DFT results

compound, space group, system, functional, remark, result
adsorbate-free (111) surface of CoSi₂ with Si/Co/Si as its top three atomic layers, -, "N atom (bonded to 2 Si and 2 Co of the surface) of reacted NF3 (split into N (on Co and Si) and 3 × F (on Si)), 0.91 nm⁻² coverage", RPBE ΔSCF on r2SCAN+rVV10 geometries, not checked against measurements; other products may be lower, "N 1s CLS relative to N coordinated to 3 F in an isolated NF₃ molecule, with the pre-adsorption surface work function added -11.97 eV"
AlN, -, "Hf(Al) defect, charge +1, atom: N with 3 Al at 1.89 to 1.91 Å and 1 Hf at 2.02 Å, 2.0 Å from the defect", PBEsol ΔSCF on r2SCAN geometries, such values missed their lab check, N 1s binding energy shift with respect to the pristine bulk 0.62 eV
SiO2 on Si3N4 (model 2), -, N atom (bonded to 3 Si at 1.70 to 1.84 Å; 1.7 Å from the defect's centre; 1.3 Å into the amorphous Si3N4 from the interface) at a Si dangling bond (backed by three N) (charge +1; 2.5 Å into the amorphous Si3N4 from the interface) in a stack, r2SCAN ΔSCF on HSE06 geometries, atoms' shifts narrowly missed their lab check; one small model of the interface, "N 1s core-electron binding energy shift (ΔCEBE), zeroed at the interior average of the amorphous Si₃N₄ film without the defect 1.72 eV"
"TiN(111), with a full layer of O in the places of the next N, and H on one O in three", -, "N atom (in N2, which has no bond to the surface; bonded to N; accepting an H bond from O; one of 2 alike) of reacted N2O (split into N2 (with no bond to the surface) and O (on Ti)), coverage 1.08 per nm²", r2SCAN ΔSCF on r2SCAN+rVV10 geometries, "not checked against measurements; an idealized termination; other products may be lower; a charge-transfer final state, so the main line may lie higher", N 1s core-level shift vs. N-bonded N in gaseous N₂O (adsorbate-free surface work function added to the binding energy) -4.27 eV; screening contribution to the N 1s binding energy shift vs. N bonded to N in gaseous N₂O (adsorbate-free surface work function added) -4.02 eV
metal-insulator-metal stack of amorphous HfO₂ and amorphous SiO₂ with TiN(001) electrodes (oxygen excess of 1.7 nm⁻²), -, N atom (bonded to 5 Ti at 2.03 to 2.13 Å; 3.5 Å from the defect's centre; in the electrode's outer plane against the amorphous HfO2) at Si on Hf's site (3.4 Å into the amorphous HfO2 from the electrode's outer plane) in a stack, LAK ΔSCF on r2SCAN geometries, atoms' shifts narrowly missed their lab check; one small model of the interface; includes a wider rearrangement of the stack, N 1s core-level shift relative to the same atom in the defect-free structure -0.26 eV
clean (110) surface of NiAl, -, "N atom (bonded to 2 C, and to Al of the surface) of intact adsorbed pyridine, 1.08 nm⁻² coverage", RPBE ΔSCF on r2SCAN+rVV10 geometries, not checked against measurements, "core-level N 1s binding-energy shift (relative to N bonded to 2 C in gaseous pyridine, after adding the adsorbate-free surface's work function) -0.62 eV"
bare Ir(111), -, "N atom (bonded to 3 Ir of the surface) of adsorbed atomic N, coverage 0.98 per nm²", PBEsol ΔSCF on r2SCAN+rVV10 geometries, not checked against measurements, "N 1s CLS relative to N coordinated to 3 H in an isolated NH₃ molecule, with the pre-adsorption surface work function added -2.11 eV"
F-terminated α-cristobalite SiO₂(101) (4.9 F/nm²), -, "N atom (bonded to 2 C, and to Si of the surface) of intact adsorbed pyridine, 0.61 nm⁻² coverage", PBEsol ΔSCF on r2SCAN+rVV10 geometries, not checked against measurements, core-level N 1s binding-energy shift (relative to N bonded to 2 C in gaseous pyridine) 1.71 eV
BN, F-43m, "interstitial H, charge +1, atom: N with 1 H at 1.01 Å and 3 B at 1.56 Å, 1.0 Å from the defect", PBEsol ΔSCF on r2SCAN geometries, such values missed their lab check, N 1s binding energy shift with respect to the pristine bulk 1.38 eV
monoclinic HfO₂, No. 14, "Nᵢ–Sn(Hf), charge +3, atom: N with 3 O at 1.39 to 1.43 Å, 1 Sn at 2.29 Å and 2 Hf at 2.81 to 2.85 Å, part of the defect", r2SCAN ΔSCF, such values missed their lab check, "N 1s XPS chemical shift vs. N on the O site (q = -1) 9.79 eV; initial-state term of ΔEB(N 1s) (reference: N on the O site, defect charge -1) 9.14 eV; final-state screening term in ΔEB(N 1s) relative to N_O(q = -1) 0.65 eV"
pristine Rh(111), -, "N atom (in C6H18N3Sn; bonded to 2 C and Sn, and to Rh of the surface; one of 2 alike) of reacted Sn(NMe2)4 (split into C6H18N3Sn (on Rh) and C2H6N (on Rh)), 1.01 nm⁻² coverage", RPBE ΔSCF on r2SCAN+rVV10 geometries, not checked against measurements; other products may be lower, vacuum-referenced N 1s binding-energy shift (using the adsorbate-free surface work function) relative to N bonded to 2 C and Sn in gaseous Sn(NMe2)4 0.01 eV
pristine Ru(0001), -, "N atom (in C8H24N4Ta; bonded to 2 C and Ta, and to Ru of the surface; one of 3 alike) of the adsorbed product of the step Ta(NMe2)5 → Ta(NMe2)4* + NMe2*, 0.99 nm⁻² coverage", RPBE ΔSCF on r2SCAN+rVV10 geometries, not checked against measurements; the product may have lower forms, "ΔBE(N 1s) vs. the mean BE of inequivalent N atoms bonded to 2 C and Ta in Ta(NMe2)5(g), after adding the work function Φ of the adsorbate-free surface 1.11 eV"
rutile O₂Sn, No. 136, "Nb(Sn)–N(O), charge 0, atom: N with 1 Nb at 1.86 Å and 2 Sn at 2.08 to 2.11 Å, part of the defect", PBEsol ΔSCF on r2SCAN geometries, such values missed their lab check, N 1s XPS chemical shift vs. N on the O site (q = -1) 0.99 eV
bare α-Al2O3(0001), -, "N atom (bonded to 2 C and Si, and to Al of the surface; one of 2 alike) of intact adsorbed SiMe2(NMe2)2, coverage 0.73 per nm²", PBEsol ΔSCF on r2SCAN+rVV10 geometries, "not checked against measurements; at best metastable, as a reacted form is lower", N 1s binding energy shift relative to N bonded to 2 C and one Si in gas-phase SiMe2(NMe2)2 1.59 eV
ordered Hf₀.₅Zr₀.₅O₂, No. 7, "Nᵢ defect, polar orthorhombic phase, Hf and Zr in alternate (001) planes, charge -1, on the O site with 2 Zr at 2.04 to 2.16 Å and 1 Hf at 2.13 Å, atom: N with 1 O at 1.48 Å, 2 Zr at 2.09 to 2.19 Å and 1 Hf at 2.15 Å, part of the defect", r2SCAN ΔSCF, such values missed their lab check, "N 1s XPS chemical shift vs. N on the O site (q = -1) 2.26 eV; initial-state term of ΔEB(N 1s) (reference: N on the O site, defect charge -1) 1.90 eV; final-state screening term in ΔEB(N 1s) relative to N_O(q = -1) 0.36 eV"
bare MgO(100), -, "N atom (bonded to 2 C and Ti, and to Mg of the surface; N-C 1.46 Å, N-Ti 1.96 Å, N-surface Mg 2.36 Å) of intact adsorbed Ti(NMe2)4, coverage 0.71 per nm²", HSE06 ΔSCF on r2SCAN+rVV10 geometries, not checked against measurements, N 1s photoemission binding-energy shift ΔEb from the N site bonded to 2 C and Ti in an isolated TDMAT molecule -0.09 eV